Simulation summary

| crystal | system | theory | length of the newly formed N–Si bond in the product [Å] |
|---|---|---|---|
| H-covered 4H-SiC(11-20) | reaction NH3(g) + H* → NH2* + H2(g) (exchange with a surface group; the two bonds swap partners) at a surface Si atom, 1.07 nm² cell | r²SCAN+rVV10 | 1.73 |